First-principles data

r²SCAN+rVV10 predicts that a C atom (in a molecule with no bond to the surface; bonded to 3 H and C; one of 2 alike) of intact adsorbed acetylacetone (enol) on hydroxyl-covered (0001) face of alpha-Al2O3 bearing 15.3 bridged OH groups per square nanometre (coverage 0.73 per nm²) has a shortest C–H bond length of 1.09 angstrom, a longest C-H bond distance of 1.10 angstrom, an internuclear distance of the carbon-carbon bond of 1.49 angstrom and a height h above the top non-H atom of the adsorbate-free slab of 3.0 angstrom.

PBEsol ΔSCF on r²SCAN+rVV10 geometries predicts that a surface Hf atom (bonded to 6 O and H; 0.9 Å below the adsorbate-free surface's top heavy atom) beside reacted B2H6 (rearranged) on clean monoclinic HfO2(-111) slab (coverage 0.76 per nm²) (remark: its lab check passed, but had no case like this; other products may be lower; less sure for a transition metal in a compound) has a binding energy offset of the hafnium 4f7/2 photoemission peak from the substrate's own peak of 0.05 eV.